* La11Ir4In9 (Cmmm, #65): r2SCAN worst-axis ρ_0λ 50.7 ×10⁻¹⁶ Ω m²
* Sr2Au6ZnSn (C2/m): r2SCAN reflectivity at 450 nm 64 %, reflectivity at 550 nm 63 %, reflectivity at 633 nm 66 %, reflectivity at 650 nm 67 %